Calculated properties

Calculations on Cd2SeTe [P3m1] with revPBE yield an energy relative to the R3m phase of 2.44 meV/atom.
With r2SCAN meta-GGA, we obtain for TlF [No. 225] (remark: without LO-TO splitting) a maximum zone-center phonon frequency (no LO-TO splitting) of 63 cm-1.
Calculations on YAlTaNbO8 [No. 3] with GGA-PBE yield an a-axis lattice constant of 4.825 Å, a cell parameter along the b axis of 5.730 Å, a unit-cell parameter c of 5.106 Å, a ρ_calc of 6.091 g cm⁻³, a mean nearest-neighbour (NN) spacing of 1.941 Å and a ∠(a, c) of the conventional cell of 91.10 °.
Calculations on MnCdC2O6 [No. 148] with GGA-PBEsol yield a Hill-averaged shear modulus G_H of 39.52 GPa, a Hill Young's modulus E_H of 105.5 GPa, an elastic tensor component C11 of 200.1 GPa, an elastic tensor component C12 of 97.23 GPa, an elastic tensor component C13 of 76.72 GPa and an elastic tensor component C33 of 111.9 GPa.
With PBEsol+D3(BJ), we obtain for AuInSeTe [No. 156] (pressure: 4 GPa) a volume of 27.1 Å³ per atom.
With PBE+U, we obtain for Ca2Mn7F18 [No. 2] a computed band gap on the k-point mesh, which may exceed the true gap (0 if below 0.1 eV) of 3.71 eV.
Calculations on a sheet of InGaSe2 (uniaxial strain of +0.8% parallel to the shortest primitive vector) with PET-MAD-S 1.6 (machine-learned potential) yield a strain energy per atom of 0.389 meV/atom and a σ_2D (uniaxial, tensile positive) of 0.471 N/m.
With EAM (force field), we obtain for TiTaCu6 [No. 25] (remark: doubtful: it relaxed to a cell whose proportions differ from the given one's by over 8%) a volume of 12.9 Å³ per atom.
With r2SCAN meta-GGA, we obtain for HfSn3O8 [No. 21] (under biaxial strain of -0.75% in the (001) plane) a computed bandgap of 3.22 eV.
Calculations on GeSi7 [No. 215] with GFN1-xTB (tight binding) yield a volume of 22.3 Å³ per atom.
With PBE+D3(BJ), we obtain for Sb2Te3 [No. 62] (under biaxial strain of +2% in the (100) plane) a first-shell Te bond distance (max.) of 3.342 Å and a strain along the (100) plane normal of -2.044 %.
With GGA-PBEsol, we obtain for Ga2AlSb3 [P3m1] a lowest optical phonon frequency at Γ (imaginary shown as negative) of 28.25 cm-1.